Computed values

Crystal; Symmetry; Case; Functional; Remark; Result
RuSrSb2(100) slab; #129; slab thickness = 8.7 Å; r2SCAN+D3(BJ)-ATM; -; density of states within about 0.2 eV of the Fermi energy 0.849 states/eV per atom
Bi2La3Se; -; (10-10) thin film, ~12 Å thick, indexed on the ordered crystal's axes, outermost Bi replaced by As; r2SCAN meta-GGA; -; density of states within about 0.2 eV of the Fermi energy 0.749 states/eV per atom
Sn4CuCo2(10-11) slab; #166; slab thickness = 7.0 Å; vdW-DF-C09; -; density of states within about 0.2 eV of the Fermi energy 0.750 states/eV per atom
Sc3Mn2PdGe3; Amm2; (010) surface, 11.3 Å film; HSE06 hybrid DFT; not the ground state; "density of states within about 0.2 eV of the Fermi energy 0.370 states/eV per atom; spin polarisation of the electronic states near the Fermi level 20.92 %; largest single-site spin moment (m_max) 4.142 μ_B"
Sc6Sb3AsSe2(010) slab; #12; slab thickness = 5.9 Å; DFT (PBEsol); -; density of states within about 0.2 eV of the Fermi energy 0.607 states/eV per atom
Al2InC(10-10) slab; #194; slab thickness = 10.8 Å; HISS; -; density of states within about 0.2 eV of the Fermi energy 0.227 states/eV per atom
PdPtLa2Mg4; #38; -; r2SCAN+D3(BJ)+SOC; -; density of states within about 0.2 eV of the Fermi energy 0.511 states/eV per atom
In3Mg2Ca3(010) slab; #71; slab thickness = 7.4 Å; r2SCAN meta-GGA; doubtful; density of states within about 0.2 eV of the Fermi energy 0.761 states/eV per atom
AuNiTaTi; #99; -; HISS; -; "density of states within about 0.2 eV of the Fermi energy 0.358 states/eV per atom; Fermi velocity averaged over the Fermi surface 5.935 10⁵ m/s"
Y3Pt2AuZn3; P-62m; (10-10) surface, 18.9 Å film; HSE06 hybrid DFT; -; density of states within about 0.2 eV of the Fermi energy 0.561 states/eV per atom
ZnCuIr2(110) slab; #99; slab thickness = 5.7 Å; DFT (PBEsol); -; density of states within about 0.2 eV of the Fermi energy 0.911 states/eV per atom
Sn3AgAu3(10-11) slab; #148; slab thickness = 12.9 Å; r2SCAN meta-GGA; -; density of states within about 0.2 eV of the Fermi energy 0.421 states/eV per atom
Bi2AuPd3Sb6(0001) slab; #148; slab thickness = 3.7 Å; DFT (PBEsol); -; density of states within about 0.2 eV of the Fermi energy 0.402 states/eV per atom
Ga2TiZr2(101) slab; #127; slab thickness = 9.9 Å; r2SCAN meta-GGA; -; "density of states within about 0.2 eV of the Fermi energy 0.635 states/eV per atom; spin polarisation of the electronic states near the Fermi level -0.78 %; largest single-site spin moment (m_max) 1.371 μ_B"
PtPd2Ge4; R-3m; (11-20) surface, 9.8 Å film; DFT (PBEsol); -; density of states within about 0.2 eV of the Fermi energy 0.369 states/eV per atom
BiIn5Ag2Ni2; #156; -; HSE06 hybrid DFT; -; density of states within about 0.2 eV of the Fermi energy 0.383 states/eV per atom